Computed values

Crystal	Symmetry	Method	Result
orthorhombic Al₃SbTe₂	Immm	DFT-PBEsol	volume 23.7 Å³ per atom
tetragonal HgRb₂GeSe₄	I4̄2m	DFT-PBEsol	mean electron effective mass 0.43 electron masses